Hf4GaP in I422 by r2SCAN → ΔH_f -0.8 eV atom⁻¹
GaBa2SbS5 in Cmc2_1 by r²SCAN+rVV10 → energy spacing of the two uppermost valence bands 0.08 eV
Rh5Zr3Si2 in P4/mbm by r2SCAN → intensity reflection coefficient at 450 nm 50 %, intensity reflection coefficient at 550 nm 50 %, intensity reflection coefficient at 633 nm 48 %, intensity reflection coefficient at 650 nm 48 %
Ag2HgNpO6 in P-1 by HSE06 → largest absolute integrated magnetization in any Ag atomic sphere 0.22 μB, largest absolute integrated magnetization in any O atomic sphere 0.20 μB
NaKSe5 in Cm by r²SCAN+rVV10 → conduction-band effective mass 0.36 mₑ
InAl2F9 in P321 by r2SCAN → energy spacing of the two uppermost valence bands 0.00 eV
AlGa5La2 in Amm2 by r2SCAN → shear modulus 44.5 GPa, E-modulus 110 GPa, Poisson's ratio ν 0.23, ρ_calc 6.24 g/cc, bulk modulus B 68.7 GPa, A_U 0.42
InYb2 in Pnma by r2SCAN → shear modulus 20.9 GPa, E-modulus 52.5 GPa, Poisson's ratio ν 0.26, ρ_calc 8.77 g/cc, bulk modulus B 34.4 GPa, A_U 0.37